{"compound": "gas-phase dissociative electron attachment e⁻ + InH2Et → InHEt + H⁻", "method": "r²SCAN-D4//ωB97X-D3(BJ)", "remark": "not checked against measurements", "thermochemical threshold at 0 K [eV]": 2.20}
{"compound": "α-cristobalite SiO2(101) surface with 4.9 single silanols/nm²", "system": "etch step (*O)3SiH + HF(g) → (*O)3SiF + H2(g) (HF replacing H), simulation cell of 1.63 nm²", "method": "transition-state theory on HSE06-D3(BJ)//r²SCAN+rVV10 with a CCSD(T) cluster correction", "remark": "r2SCAN+rVV10 missed its lab check on barriers", "log10 of the elementary-step rate per free surface site in s⁻¹ from the gas at p = 1 Torr and T = 250 °C": -10.7, "log10 of the elementary-step rate per free surface site in s⁻¹ from the gas at p = 1 Torr and T = 600 °C": -5.2, "log10(k/s⁻¹) for barrier crossing from the adsorbed state at 25 °C": -20.9, "log10(k/s⁻¹) for barrier crossing from the adsorbed state at 250 °C": -6.5, "log10(k/s⁻¹) for barrier crossing from the adsorbed state at 600 °C": 1.1}
{"compound": "Fe(CO)4 + H2 → FeH2(CO)4 (gas phase, oxidative addition)", "method": "PBE0-D3(BJ)//ωB97X-D3(BJ)", "remark": "the same calculation in ωB97M-V missed its lab check on transition metals' reaction enthalpies", "molar reaction enthalpy ΔrH at T = 298 K [kJ mol⁻¹]": -79.6}
{"compound": "CH3C(N)N on the (0001) surface of cobalt", "method": "rev-vdW-DF2", "remark": "this method missed its lab check", "formation energy referenced to gas-phase CH4, NH3 and H2 [eV]": 2.22}
{"compound": "polar o-Hf0.5Zr0.5O2 with 12.5% of the cations replaced by Fe and 3.12% of the O sites left vacant as compensation", "system": "zero stress, one Hf14Zr14Fe4O62 special quasirandom structure (SQS)", "method": "r2SCAN", "remark": "not checked against measurements", "unit-cell parameter a [Å]": 5.265, "lattice constant b [Å]": 5.032, "c-axis lattice parameter [Å]": 5.078}
{"compound": "sinoite (disilicon dinitride oxide)", "system": "Co replacing Si (CoSi)", "method": "HSE06", "remark": "this method missed its lab check on levels", "FWHM at room temperature of the luminescence from hole capture by a centre of charge -2 [eV]": 0.70}
{"compound": "Pb2ZrTiO6", "space_group": "R3m", "system": "interstitial Ta", "method": "r2SCAN", "remark": "the spin is unsure; a lower state may be missing; the guest may have taken a host atom's site; this charge state isn't settled", "Ta local moment for q = +4 (PAW sphere) [Bohr magnetons]": 0.00}
{"compound": "wurtzite AlN with Sc on 41.7% of the cation sites, with the dopants filling whole columns along c", "system": "stress-free, Al28Sc20N48 cell", "method": "LDA", "unit-cell parameter a [Å]": 3.297, "c-axis lattice parameter [Å]": 4.851}